Computed values

crystal; symmetry; case; theory; remark; result
TiZn2Al5; C2/m; +2% biaxial strain in the (010) plane; MACE-MPA-0 (machine-learned potential); doubtful; "energy relative to the unstrained cell 4.675 meV/atom; mean in-plane stress, positive in tension 2.332 GPa"
CuFePb; P4/nmm; -; LDA+SOC; -; "density of states within about 0.2 eV of the Fermi level 0.606 states/eV per atom; largest spin moment on one atom 2.241 μB; largest orbital moment on one atom, in size 0.066 μB"
KAlSe₂; I-42d; -; HSE; -; volume 29.1 Å³ per atom
NbSn₂Se₆; C2/m; at the lattice parameters of NbSn₂S₆; r2SCAN+D3(BJ); -; density of states within about 0.2 eV of the Fermi level 0.198 states/eV per atom
RbKMgSnTe₄; P422; -; HSE; -; calculated band gap 1.50 eV
ordered SnSe₀.₅Te₀.₅; Cm; -; r2SCAN+rVV10; -; formation energy -0.35 eV per atom
Fr₄CuBr₃; Cmmm; -; PET-MAD-S 1.6+D3(BJ) (machine-learned potential); doubtful: it relaxed to a cell whose proportions differ from the given one's by over 8%; volume 47.6 Å³ per atom
IrTi₄Al₅; P4/mmm; -; vdW-DF3-opt1; -; volume 15.5 Å³ per atom
TaNb₂Ru₈Co; Cm; -; GGA-PBEsol; -; density of states within about 0.4 eV of the Fermi level 1.122 states/eV per atom
C₈H₁₈P₂O₄; C2/m; -; rVV10; doubtful; hole mass (harmonic mean over directions) 3.870 m_e
Pt2SnGeSe2; P21; -3% biaxial strain in the (001) plane; r²SCAN; -; "energy relative to the unstrained cell 32.52 meV/atom; mean in-plane stress, positive in tension -9.039 GPa"
Hf5MoCu2; I4/mmm; -; MACE-MPA-0 (machine-learned potential); without LO-TO splitting; highest zone-center phonon 136 cm⁻¹
Sr₂CoGe; R3m; -1% strain applied along the [0001] axis; r²SCAN; -; "lattice constant a 4.152 Å; lattice constant c 24.57 Å; density 4.166 g/cm³; mean distance to the nearest neighbour 2.787 Å; shortest distance from Sr to its first shell of neighbours 3.176 Å; longest distance from Sr to its first shell of neighbours 3.178 Å"
AgGaOS; P21/c; -; r²SCAN; -; "hole mass (harmonic mean over directions) 1.034 m_e; median energy of the optical transitions 6.211 eV"
KTlInF₇; Imma; ordered, space group Imm2, 0% unlike pairs; r²SCAN; -; electron effective mass 0.53 electron masses
Bi3As5Te6; Pm; -; r²SCAN; -; "lattice constant a 7.222 Å; lattice constant b 4.184 Å; lattice constant c 14.36 Å; density 6.887 g/cm³; mean distance to the nearest neighbour 2.779 Å; β of the conventional cell 100.9 °"
Y2Co2CIn2; C2/m; at 5 GPa; PET-OMat-S (machine-learned potential); -; volume 17.9 Å³ per atom
MnHg₃Se₄; P-43m; (111) biaxial strain, ε_∥ = +1%, ε_⊥ = 0; HSE; doubtful; calculated band gap 0.21 eV
BaCu₂SiTe₄; I222; -; GGA-PBEsol; -; "reflectance at 589 nm 38.61 %; refractive index at 589 nm 3.994; extinction coefficient at 589 nm 1.041; refractive index at 193 nm 1.304; extinction coefficient at 193 nm 2.133"
LiYNiSn; F-43m; -; HSE; doubtful: it includes the strain energy of another functional's geometry; formation energy -0.68 eV per atom
YTi₂N₃; I4/mmm; -; GGA-PBEsol; -; density of states within about 0.2 eV of the Fermi level 0.402 states/eV per atom
CsHgZnSe₂; Cmme; -; GGA-PBEsol; -; volume 31.2 Å³ per atom
Fe₂Ru₉Cu; P4/mmm; +0.75% (001) biaxial strain; r²SCAN; doubtful; magnetic moment 0.06 μB per atom
EuPt₄Ag; F-43m; -; PET-OMat-S (machine-learned potential); "not the ground state; without LO-TO splitting"; highest zone-center phonon 221 cm⁻¹